First-principles data

compound  space group  case  functional  remark  result
tetragonal zirconium(IV) silicate  I41/amd  complex formed by a vacancy on the zirconium sublattice and a substitutional phosphorus impurity at the silicon site (VZr–PSi), charge -3, atom: O with 1 Si at 1.59 Å and 1 Zr at 2.06 Å, 2.2 Å from the defect  r2SCAN ΔSCF  such values missed their lab check  core-level O 1s binding-energy shift (relative to the perfect crystal) -2.01 eV; initial-state part of the O 1s shift (relative to the perfect crystal) -2.05 eV; final-state (screening) part of the O 1s shift (relative to the perfect crystal) 0.04 eV
the aqueous cleavage of the Si-N bond of SiF3-NHSi(NH2)3 (a cluster model of silicon nitride) by H3PO4  -  3 further explicit waters, etchant at 1 mol/L, associative path  r2SCAN-D4/SMD//B3LYP-D4  this method missed its lab check; the change with temperature is unreliable; ωB97M-V's Si-N barriers are far below those from measured etch rates  log10 of the Eyring rate per bond in s⁻¹ (80 °C, 1 mol/L of etchant) 8.5; log10 of the Eyring rate per bond in s⁻¹ (160 °C, 1 mol/L of etchant) 9.1
hafnium zirconate  Pc  complex formed by a substitutional nitrogen impurity at the oxygen site and a substitutional gallium impurity at the hafnium site (NO–GaHf), polar orthorhombic phase, Hf and Zr in alternate (001) planes, charge -1, spin 1/2, on the O site with 2 Hf and 1 Zr at a mean 2.11 Å, about C1 symmetry, nucleus: Hf with 6 O at 2.03 to 2.29 Å and 1 N at 2.22 Å, 2.22 Å from the atom with the most spin  HSE06 hybrid DFT  this charge is never the stable one; the isotropic part lacks core polarization  isotropic ¹⁷⁷Hf hyperfine coupling a -20.0 MHz; axial ¹⁷⁷Hf hyperfine coupling b (A∥ = a + 2b) -0.76 MHz
a free-standing (100) film of 6 cation layers cut from polar orthorhombic (Pca21) ZrO2  -  polar axis c, 1×2 cell, bare, doped with 1 Al for Zr and 1 F for O per 51 Å² cell, dopants in the outermost cation layer  r2SCAN+rVV10  not checked against measurements; the doped film is only metastable  mean change on doping in the bond vectors of cation layer 1 (counted from the face near the dopants) 0.36 Å; mean change on doping in the bond vectors of cation layer 2 (counted from the face near the dopants) 0.20 Å; mean change on doping in the bond vectors of cation layer 3 (counted from the face near the dopants) 0.08 Å; mean change on doping in the bond vectors of cation layer 4 (counted from the face near the dopants) 0.04 Å; mean change on doping in the bond vectors of cation layer 5 (counted from the face near the dopants) 0.02 Å; mean change on doping in the bond vectors of cation layer 6 (counted from the face near the dopants) 0.01 Å
gas-phase insertion Pt(CH3)3Cp + SiCl2 → Pt(SiCl2CH3)(CH3)2Cp  -  -  PW6B95-D3(BJ)//ωB97X-D3(BJ)  the same calculation in ωB97M-V missed its lab check on transition metals' reaction enthalpies  reaction enthalpy at 298 K -294.9 kJ/mol
Si3H8* dissociating into SiH3SiHSiH3* and H* on Ni/Si-terminated NiSi (111) precovered with 1.9 1-dimethylamino-2-propoxide per square nanometre  -  1.54 nm² cell, dmap: 1-dimethylamino-2-propoxide  RPBE//rev-vdW-DF2  the layer has a lower arrangement that the search missed; any barrier to entering the layer is left out  energy of the transition state relative to the gas-phase reactant 0.83 eV
hydroxylated (-111) surface of monoclinic HfO2 with 2.3 terminal and 2.3 bridging OH groups per nm²  -  surface Hf atom (bonded to H and 6 O; 2.1 Å below the adsorbate-free surface's top heavy atom) beside intact adsorbed AlHMe2, surface coverage 0.76 nm⁻²  HSE06 ΔSCF on r2SCAN+rVV10 geometries  its lab check passed, but had no case like this; its calibration, in a metal, may not carry over; a bond of the surface opens; less sure for a transition metal in a compound  core-level Hf 4f7/2 binding energy (from the vacuum level of the adsorbate-free surface, calibrated to one measured line) 21.31 eV
S diffusion along the Σ19 (331)[1-10] symmetric tilt grain boundary in fcc Cu  -  -  RPBE  the same calculation in r2SCAN missed its lab check  activation energy including any defect formation (along [1-10]) 0.39 eV; activation energy including any defect formation (along [11-6]) 0.84 eV; activation energy in the easiest direction minus the bulk's -0.89 eV; activation energy in the easiest direction minus the bulk's, plus the segregation energy -1.45 eV